Computed values

compound	symmetry	case	theory	remark	result
Ca₄N₄Ti	P-1, No. 2	substitutional Co on the Ti site, optimal growth conditions for forming the defect	r2SCAN with HSE06 band edges	-	formation energy at the VBM for charge state -3 8.69 eV
cristobalite-type BPO4	I-4	(100) surface, ending in half a plane of O over O, from the bulk band edges	HSE06	-	conduction band minimum below the vacuum level 2.19 eV
4H-CSi	P6₃mc, No. 186	substitutional Cr on the Si site, Wyckoff site 2b, x = 1/3, y = 2/3, z = 0.25	HSE06	-	full width at half maximum of the emission band at 300 K for hole capture at charge -1 0.45 eV
Ba2Mn2Sb2O	P63/mmc	-	r2SCAN+rVV10	-	minimum Mn–O interatomic distance 1.97 angstrom; minimum Ba–O interatomic distance 2.72 angstrom; minimum Mn–Sb interatomic distance 2.81 angstrom; minimum Ba–Sb interatomic distance 3.54 angstrom
MgNiO₂(001) surface	I4₁/amd, No. 141	top layer MgNiO₂, then MgNiO₂, from the bulk band edges	r2SCAN+U	-	conduction band minimum below the vacuum level 1.31 eV
InScTe₃	Cmc2₁, No. 36	substitutional F on the Te site, site 4a: 0 0.4 0.69	r2SCAN+rVV10 with HSE06 band edges	-	zero-phonon line for electron capture in charge state 0 0.69 eV; reorganization energy for electron capture by the q = 0 defect 0.36 eV; average phonon energy ⟨ħω⟩ for electron trapping at a defect of charge 0 15 meV; Huang–Rhys factor (lower bound) for electron capture in the 0 charge state 23.9; classical activation energy for non-radiative electron capture by a centre of charge 0 0.08 eV; vertical emission energy for radiative electron capture by the 0 state 0.33 eV
Fe₂Te₂Y₅	Cmcm, No. 63	-	r2SCAN+rVV10	-	E_form -0.70 eV/atom
Mg₂PdPt₂Sc₂Zn(112) surface	P-4m2, No. 115	top layer Mg2PdPt2Sc2Zn, then Mg2PdPt2Sc2Zn	r2SCAN	-	WF 3.85 eV
Ca₇N₉NbSi₂(010) surface	P2₁/m, No. 11	top layer a half-occupied layer of Ca, then Ca, a half-occupied layer of Ca and 2 N, from the bulk band edges	HSE06	The ionisation energy lies outside the usual range, so it may be wrong	ionization potential 1.84 eV
BiO₄P	P2₁/m, No. 11	hole trapped by its own lattice distortion	r2SCAN	-	energy gain upon self-trapping 0.55 eV; level position above the VBM 1.75 eV; energy cost of the lattice distortion 1.20 eV
N₃Sc₂Y	P-3m1, No. 164	missing Sc atom, optimal growth conditions for forming the defect	r2SCAN with HSE06 band edges	further charges may be stable	formation energy at the VBM for charge state +3 6.24 eV; formation energy at the VBM for charge state +2 6.58 eV; formation energy at the VBM for charge state +1 7.26 eV; formation energy at the VBM for charge state -3 7.67 eV
KMgP(103) surface	P4/nmm, No. 129	top layer KP, then Mg, from the bulk band edges	r2SCAN	-	conduction band minimum below the vacuum level 1.04 eV